At the r²SCAN level, KTi4AsO2Te2 [P4/mmm, #123] shows a net magnetization of 0.00 μ_B/atom.
At the r²SCAN level, KTi3C2O2 [R-3m] shows a net magnetization of 0.00 μ_B/atom.
At the r²SCAN level, Ni3Si2 [Cmcm] shows a net magnetization of 0.00 μ_B/atom.
At the r²SCAN level, Ti$_3$N$_4$ [P$\bar{3}$m1] shows a net magnetization of 0.00 μ_B/atom.
At the r²SCAN+rVV10 level, Sc2Ge3Cl [Cmcm] shows a net magnetization of 0.00 μ_B/atom.
At the r²SCAN+U level, Mn3In3TiSbO12 [R3] shows a net magnetization of 0.00 μ_B/atom.
At the r²SCAN level, SrTi$_2$Al$_{20}$ [Fd$\bar{3}$m] shows a net magnetization of 0.00 μ_B/atom.
At the r²SCAN+rVV10 level, Mg$_4$Sc$_5$In$_3$S$_{16}$ [P2] shows a net magnetization of 0.00 μ_B/atom.